formula, symmetry, system, method, remark, result
reactant complex of the gas-phase reaction Ru(tmm)(CO)2 + Si(OOH)(OSiH3)3 → RuH(OOSi(OSiH3)3)(tmm)(CO)2, -, singlet; second reactant: a molecular model of a hydroperoxide; surface modeled: silica; tmm: trimethylenemethane, ωB97X-D3(BJ), -, MBO(C–Si) for the additional bond between reactants 1 and 2 0.15; net charge of the first reactant fragment from Hirshfeld population analysis 0.17 e
cleavage of the Si(NH₂)–F bond in gas-phase SiF(NH₂), -, -, r2SCAN-D4//ωB97X-D3(BJ), not checked against measurements, D_0 6.21 eV
ZB InP, -, "As incorporated on the In sublattice, defect conc. 1E20/cm³, charge 0", HSE06 (partly with r2SCAN force constants) + T-matrix and Boltzmann transport, "the same calculation in r2SCAN missed its lab check; from a small supercell, whose images affect the defect strongly", "κ_L (300 K, boundary MFP 20 nm) 3.53 W/(m K); κ_L (300 K, boundary MFP 100 nm) 6.74 W/(m K); κ_L (300 K, boundary MFP 1000 nm) 10.6 W/(m K)"
scission of SiClCH₃* into SiCH₃* and Cl* on the (011) face of IrSi terminated by Si (axes b < a < c), -, -, harmonic transition-state theory on RPBE//rev-vdW-DF2, -, log10 of the forward rate constant in s⁻¹ at 200 °C 10.7; log10 of the forward rate constant in s⁻¹ at 300 °C 11.1; log10 of the forward rate constant in s⁻¹ at 400 °C 11.4; log10 of the backward rate constant in site⁻¹ s⁻¹ at 300 °C and unit coverages 8.7
TiN(100) (clean surface), -, "reaction [C2H3O2]* + Mo(C6H6)2 → [C2H3O2]Mo(C6H6)* + C6H6 at a full inhibitor layer of acetic acid (bound by AcOH → C2H3O2* + ½ H2; 5.6 per nm²), 1.78 nm² supercell, gas pressure 10 Pa", transition-state theory on rev-vdW-DF2//r2SCAN+rVV10, not checked against measurements; with estimated vibrations, activation energy from the local Arrhenius slope for gaseous product desorption at 250 °C 0.42 eV; log10(k_des/s⁻¹) of the gaseous product at 250 °C 11.8
substitutional nitrogen impurity (N_O) in amorphous In-Ga-Zn-O of composition In:Ga:Zn = 3:2:1, -, "Fermi level at the CB minimum, reservoirs ½N₂ and ½O₂", DD-PBE0, "a learned potential made the glass; not checked against measurements, and a related check on crystals missed", "σ(E_f) over sites, q = +1 0.47 eV; σ(E_f) over sites, q = -1 0.33 eV"
Ni₃In₂S₂ shandite, -, geometry optimized at the r²SCAN level, r2SCAN + Boltzmann transport with a constant relaxation time, this method missed its lab check on Hall coefficients for a constant mean free path; so anisotropic that a polycrystal's value can lie far from the mean, "weak-field ordinary Hall coefficient at 295 K with the magnetic field along the a axis -2.77 ×10⁻¹⁰ m³/C; weak-field ordinary Hall constant at 295 K for a c-axis field (positive if hole-like) 1.87 ×10⁻¹⁰ m³/C; ordinary Hall coefficient R_0 in the weak-field limit at 295 K, averaged over directions (negative for electron-like carriers) -1.23 ×10⁻¹⁰ m³/C"
the aqueous cleavage of the Si-Si bond of Si(GeH3)(SiH3)(OH)-SiH3 (a cluster model of SiGe) by water, -, "3 further explicit waters, in pure water, an alternative to the lowest path found, associative path", ωB97M-V/C-PCM//B3LYP-D4, this method missed its lab check, largest free energy barrier at 25 °C measured from the reactants or any preceding minimum 119.4 kJ mol⁻¹
bilayer of α-In2Se3 (fourfold side down) midway between AbBcA BaAcB and AbBcA CbBaC stacking, -, "atomic planes listed from the bottom, A/B/C for anions and a/b/c for cations", HSE06-D3(BJ) on r2SCAN+rVV10 geometries, "not checked against measurements; a layer's own planes slip at some shifts, so it may keep its form only by symmetry", change in electrostatic potential from the bottom vacuum to the top vacuum -2772.4 mV
gas-phase dissociative ionization e⁻ + In(OiPr)2 → In(OiPr)⁺ + OiPr + 2 e⁻, -, -, PBE0-D3(BJ)//ωB97X-D3(BJ), not checked against measurements, thermochemical threshold at 0 K 9.27 eV
an adatom of Cu on free-standing monolayer phosphorene, -, -, HSE06, "such sites, shapes and spins missed their lab check", "height of copper above the surface atomic plane of the 2D layer (charge state 0) 1.15 Å; Cu Bader charge, charge state 0 0.32 e; net spin magnetic moment (q = -1) 0.0 μ_B; nearest-neighbour Cu–P distance in charge state -1 2.24 Å; Cu Bader charge, charge state -1 0.27 e"
amorphous SiO2 with 4.1 OH per nm², -, "reaction [C2H3O2]* + MoCl5 → Cl* + [C2H3O2]MoCl4 at a full inhibitor layer of acetic acid (bound by AcOH + OH* → C2H3O2* + H2O; 3.4 per nm²), less one molecule per cell,, 1.45 nm² cell, gas at 10 Pa", transition-state theory on rev-vdW-DF2//r2SCAN+rVV10, not checked against measurements; an unconfirmed saddle; one patch of a glass that a learned potential made; the slab has a lower form; with estimated vibrations, "log10 k_fwd (k_fwd in s⁻¹, adsorbed reactant) at 400 °C 0.7"
"hydrogenated amorphous silicon carbonitride (a-SiCN:H, 39 at.% H, Si₃₆N₂₂C₂₈H₅₄ cell)", -, "reaction Si-H + HBr → Si-Br + H2 of one molecule with one Si-H bond, for a single site chosen for its low-energy transition state, bond length 1.5 Å, the Si under attack bound to 1 H, 1 N and 2 C and the departing H to 1 Si", PBE0-D3(BJ) on r2SCAN+rVV10 geometries, not checked against measurements; the glass is a bond-switching model, initial-state energy (molecule next to the bond) referenced to the free gas and the bare glass -0.42 eV
zinc-blende GaAs, F-43m, "vacancy of As, charge +2, spin 1/2, about C3v symmetry, nucleus: As with 4 Ga at 2.41 to 2.48 Å, 2.41 Å from the atom with the most spin, mean of 3 alike", HSE06, this charge is never the stable one, ⁷⁵As NQCC 38.7 MHz; quadrupole asymmetry parameter 0.21; net unpaired spin inside the atomic Voronoi polyhedron 0.016 electrons; integrated p spin density inside the atomic PAW sphere 0.006 electrons; atomic d spin population ρ_d (PAW sphere) 0.001 electrons
"InGaZnO₄ (amorphous, low density, 5.53 g/cm³)", -, "Ga atom (bonded to 4 O; 3.10 Å from the defect) at interstitial H (charge -1; as a hydroxyl; nearest metals In at 2.6 Å, Ga at 2.6 Å, Ga at 3.1 Å, In at 3.3 Å and Ga at 3.4 Å)", r²SCAN, "not checked against measurements; a learned potential made the glass; metals trap two of the electrons, and in HSE06 such forms are almost never as stable as charge +1; without the cell's charged background, about 0.2 eV higher per unit of positive charge; with the core hole its sign may differ", initial-state Ga 1s core-level binding energy shift relative to the Ga average in the defect-free film 0.46 eV; initial-state Ga 1s core-level shift (CLS) from the same atom's binding energy in the pristine structure 0.08 eV
HI adsorbed on Al-terminated Al3Ta(110), -, -, rev-vdW-DF2, "some starts fell apart, so it may be short-lived", ΔZPVE on adsorption 0.03 eV; q_ads (Bader) -0.07 e; work function change upon adsorption at one adsorbate per 1.4 nm² -0.11 eV; upper end of the adsorbate's harmonic vibrational spectrum 2041 cm^-1